First-principles data

HSE06+D3(BJ) predicts that a neutral indium vacancy (next to 1 Ga and 3 S) in trigonal GaIn2SSe2 (P3m1) (36-site supercell) has a theoretical width of the largest electronic gap close to EF of 0.810 eV and a theoretical energy gap between occupied and unoccupied states of 0.000 eV.
GGA-PBEsol gives L21 CeCu2In (remark: doubtful) a spin polarisation near the Fermi level of 12.09 % and a highest spin magnetic moment among all atomic sites of 0.120 Bohr magnetons. In experiments on CeCu2In (Fm-3m), the ordered moment is 0.1 μB (for Ce).
HSE gives the (110) surface of pyrite-type GeN2 (Pa-3) (film thickness 9.9 Å) a theoretical bandgap of 0.00 eV.
HISS gives the (11-20) surface of trigonal O6SrTa2 (P-31m) (film thickness 7.9 Å) a theoretical minimum vertical band gap of 6.664 eV. In experiments on bulk O6SrTa2 (orthorhombic, Pnma), the band gap is 4.4 eV.
r²SCAN predicts that the (100) surface of tetragonal Bi2F2OSr2Ti2 (I4/mmm) (film thickness 4.1 Å) has a surface energy γ of 0.81 J m⁻².
rVV10 predicts that a neutral zirconium vacancy in trigonal MoS2Te2Zr (P3m1) (24-site supercell) has an electronic density of states near the Fermi level (within about 0.4 eV) of 0.291 states/eV per atom.
HSE12s predicts that orthorhombic Al2Au3 (Pnma) has an electronic density of states near the Fermi level (within about 0.4 eV) of 0.191 states/eV per atom.
PBEsol+D3 gives a neutral phosphorus vacancy (next to 3 Al and 1 Ga) in trigonal Al2GaP3 (P3m1) (24-atom supercell, elemental reference states) (remark: doubtful: it includes the strain energy of another functional's geometry) an E_form of 3.92 eV.
r²SCAN predicts that niobium on the zirconium site in a sheet of Hf2S4Se2Zr (substitution level 1/4) has a total spin moment per cell of 1 Bohr magnetons and a highest spin magnetic moment among all atomic sites of 0.590 Bohr magnetons.
GGA-PBEsol gives arsenic on the selenium site in tetragonal Se2TeZn3 (I-4m2) (substitution level 1/10) a ΔE_sub of 1.82 eV.
SevenNet-l3i5+D3(BJ) (machine-learned potential) gives vanadium on the tin site (next to 4 S and 2 Se) in triclinic Nb2S6Se4Sn3 (P1) (substitution level 1/6) a ΔE_sub of -1.15 eV.
BEEF-vdW predicts that Ca4AgAu3Pb8 (I-42m) has an electronic density of states near the Fermi level (within about 0.4 eV) of 0.482 states/eV per atom.
r2SCAN+D4 gives trigonal GaInSeTe (P3m1) a theoretical width of the largest electronic gap close to EF of 0.327 eV and a theoretical energy gap between occupied and unoccupied states of 0.327 eV.
r2SCAN+rVV10 predicts that monoclinic AgSTeY (P21) has a theoretical bandgap of 1.10 eV.
WC predicts that the (100) surface of orthorhombic Pb3S2Se (Immm) (film thickness 10.5 Å) has a theoretical bandgap of 0.00 eV.
HSE gives A15 Ta a theoretical bandgap of 0.00 eV. Experiment gives Ta (phase not stated) a band gap of 0 eV (a metal, no gap).
HSE predicts that tin on the selenium site in chalcopyrite AgGaSe2 (substitution level 1/16) has a unit cell dimension a of 6.032 Å, a length of lattice vector c of 11.20 Å, an average nearest-neighbor distance at the 4-coordinate dopant site of 2.705 Å and a per-atom volume change ΔV/V0 of 1.264 %.
DFT-LDA predicts that the (001) surface of ZrAgAl (Cmcm) (10.8 Å film) has an electronic density of states near the Fermi level (within about 0.2 eV) of 0.682 states/eV per atom.
PET-OMAD-S+D3(BJ) (machine-learned potential) gives monoclinic CaCdI4 (C2/m) (remark: without LO-TO splitting) an ω_max(Γ) of 214 cm⁻¹.
HSE predicts that the (101) surface of tetragonal AsPd4 (P-421c) (film thickness 7.6 Å) (remark: doubtful: it includes the strain energy of another functional's geometry) has a surface energy γ of 1.37 J m⁻².
SevenNet-l3i5 (machine-learned potential) gives rhombohedral Al4NiRh2 (R-3m) a modulus of rigidity (Hill average) of 38.53 GPa, a VRH Young's modulus of 106.5 GPa, a C11 of 215.1 GPa, a C12 of 127.1 GPa, a C13 of 116.1 GPa and a C33 of 207.8 GPa.
optB88-vdW predicts that barium on the strontium site (site 1 of 2) in trigonal LiO9Ru2Sr3 (P-3) (substitution level 1/9) has an electronic density of states near the Fermi level (within about 0.4 eV) of 0.581 states/eV per atom.
HSEsol predicts that the (100) surface of monoclinic Ag2F5 (C2/c) (film thickness 13.5 Å) has a work function Φ of 7.42 eV.
PET-MAD-S 1.6 (machine-learned potential) predicts that arsenic on the silicon site in AlB2-type Si2Y (substitution level 1/24) has a ΔE_sub of 0.02 eV.